First-principles data

formula & space group & theory & remark & result \\
\hline
FeCo2Ge4 & C2/m & r²SCAN & - & minimum Co–Ge interatomic distance 2.26 Å; minimum Fe–Ge interatomic distance 2.33 Å \\
cesium chromium trichloride & #15 & r2SCAN+U+rVV10 & - & ⟨q$_{Bader}$⟩(Cs) 0.88 e; ⟨q$_{Bader}$⟩(Cr) 1.36 e; ⟨q$_{Bader}$⟩(Cl) -0.75 e \\
AmBr$_6$Cs$_2$ & #164 & HSE & - & theoretical energy band gap 0.73 eV \\
wurtzite lithium chloride & - & r²SCAN & - & elastic tensor component C$_{11}$ 38.9 GPa; elastic tensor component C$_{12}$ 21.4 GPa; elastic tensor component C$_{13}$ 19.1 GPa; elastic tensor component C$_{33}$ 39.3 GPa; elastic tensor component C$_{44}$ 9.2 GPa \\
Cs$_2$NpPt$_3$S$_6$ & #69 & r2SCAN+rVV10 & - & convex hull distance ΔE$_{hull}$ 0.0 meV atom⁻¹; cohesion energy 4.78 eV/atom; mass per unit volume 6.87 g/cm³; formation enthalpy with spin-orbit coupling -1.158 eV/atom \\
H$_3$O$_8$PRb$_2$Se & #7 & r²SCAN & - & Pugh's ductility index (B/G) 2.38; longitudinal sound velocity v$_L$ 3.40 km/s; transverse wave speed c$_T$ 1.76 km/s; Debye velocity 1.97 km/s; Debye temperature T$_D$ 240 K; minimum phonon thermal conductivity 0.65 W/(m K) \\
SbTi$_2$ & #139 & r²SCAN & - & minimum Ti–Sb interatomic distance 2.88 Å; shortest Ti–Ti distance 2.88 Å \\
CoNi$_2$Ti$_3$ & #164 & r²SCAN & - & electric field gradient V$_{zz}$ at Co 0.26 ×10²¹ V/m²; η$_Q$(Co) 0.00; Co NQCC (absolute value) 2.68 MHz; highest Co NQR frequency 0.575 MHz \\
C$_{30}$H$_{30}$Dy$_2$N$_2$O$_{16}$ & #2 & HSE & 4f levels left out & theoretical energy band gap 4.41 eV \\
LiPd & #187 & r²SCAN & - & imaginary part of the dielectric constant due to interband transitions at 0.5 eV 19; imaginary part of the dielectric constant due to interband transitions at 0.75 eV 16; imaginary part of the dielectric constant due to interband transitions at 1 eV 15; imaginary part of the dielectric constant due to interband transitions at 1.25 eV 12; imaginary part of the dielectric constant due to interband transitions at 1.5 eV 10; imaginary part of the dielectric constant due to interband transitions at 2 eV 6.6 \\
AlPt$_2$SrTi & #119 & r²SCAN & - & enthalpy of formation -0.95 eV/atom \\
Ga$_2$Ni$_3$V & #123 & r²SCAN & - & occupation n_3d per V atom 3.9; DOS-weighted average of E − E$_F$ over occupied V 3d states -2.10 eV; occupation n_3d per Ni atom 8.9; DOS-weighted average of E − E$_F$ over occupied Ni 3d states -2.39 eV; occupation n_4s per Ga atom 1.1; DOS-weighted average of E − E$_F$ over occupied Ga 4s states -7.89 eV \\
Er2Mg3Ru & P4/mmm & r²SCAN & - & ⟨q$_{Bader}$⟩(Er) 1.20 e; ⟨q$_{Bader}$⟩(Mg) -0.14 e; ⟨q$_{Bader}$⟩(Ru) -1.99 e \\
lanthanum monotelluride & #194 & r2SCAN+rVV10 & - & occupation n_5d per La atom 2.2; occupation n_4f per La atom 0.2; DOS-weighted average of E − E$_F$ over occupied La 4f states -2.28 eV; occupation n_5s per Te atom 1.6; DOS-weighted average of E − E$_F$ over occupied Te 5s states -12.11 eV; occupation n_5p per Te atom 4.4 \\
NaZr2VF11 & C2/m & r2SCAN+U & - & electron effective mass 6.20 mₑ \\
Ag$_3$As$_2$Cs$_2$K & #166 & r2SCAN + spin-orbit coupling & - & VB spin splitting 0.00 meV; valence-band spin-splitting strength α$_v$ 0.00 eV Å; conduction band spin-splitting energy 0.00 meV; conduction-band spin-splitting coefficient α 0.00 eV Å \\